Calculated properties

MACE-MPA-0+D3(BJ) (machine-learned potential) gives Sb4S3Te3 (P21/m) a Hill-averaged shear modulus GH of 6.68 GPa, a Young's modulus (Voigt–Reuss–Hill average) of 18.33 GPa, a maximum zone-centre vibrational frequency of the computational cell of 304.3 1/cm, an isotropic Poisson ratio (VRH) of 0.372, a longitudinal sound velocity vl (polycrystalline) of 2.423 km/s and a transverse acoustic velocity vT in polycrystalline form of 1.095 km/s.

r2SCAN meta-GGA gives the (010) facet of Si2C (No. 20) (film thickness 7.3 Å) (remark: doubtful: the cells may differ in a second way, such as a distortion that only some of them made, so their differences needn't come from the stated change) a density of states N(E) averaged over approximately EF ± 0.2 eV of 0.209 states/eV per atom.

DFT-LDA predicts that HfZrSe2Te2 (No. 6) (remark: doubtful: the k-mesh, or the interpolation on it, may be too coarse) has a density of states N(E) averaged over approximately EF ± 0.2 eV of 0.216 states/eV per atom.

DFT (PBEsol) gives a neutral vacancy on the fluorine sublattice (V_F) in matlockite-type BaFBr (No. 129) (24-atom supercell) a mean radial displacement of the defect's first coordination shell (positive outward) of 0.038 Å and a largest host-atom relaxation distance of 0.039 Å.

DFT-LDA predicts that a sheet of PtPI (No. 156) (1 layer thick) (remark: doubtful) has an electron affinity χ of 3.87 eV.

RPBE predicts that a neutral vacancy on the antimony sublattice (V_Sb) (site 1 of 2) in SbNiO3 (No. 146) (40-atom supercell, referenced to the pure elements) (remark: doubtful: it includes the strain energy of another functional's geometry) has a defect formation energy of 1.63 eV.

DFT (PBE) gives the (111) facet of alpha-Fe (film thickness 12.1 Å) (remark: doubtful: it includes the strain energy of another functional's geometry) a specific surface energy of 2.78 J/m2. Measurements on Fe (Im-3m) find a mean surface energy of 1.95 J/m² (in ultra high vacuum or helium).

DFT (PBE) predicts that Pb6Sn4SeS3Te6 (No. 5) (remark: doubtful: it includes the strain energy of another functional's geometry) has a ΔE_mix vs. Imm2 Pb3Sn2Se2Te3 and Imm2 Pb3Sn2S2Te3 of 0.535 meV atom⁻¹.

DFT (PBEsol) predicts that the (001) facet of TiGeO4 (No. 14) (film thickness 7.4 Å) has an avg. NN distance rNN of 1.843 Å, an extent of the slab's atomic coordinates along the surface normal of 6.378 Å and a minimum distance between any two atoms of 1.787 Å.

DFT (PBE) gives the (11-20) surface of TaWN2 (P3m1) (9.2 Å film) a density of states N(E) averaged over approximately EF ± 0.2 eV of 0.440 states/eV per atom.

DFT (PBE) gives MgZnSi2O6 (No. 146) (remark: doubtful) a hole effective mass (harmonic mean over directions) of 2.314 m_0.

DFT-LDA gives a (001) film of W2MoSi6 (about 10 Å thick ({100} on the underlying tetragonal axes), with Nb for the outermost W) a WF of 4.94 eV.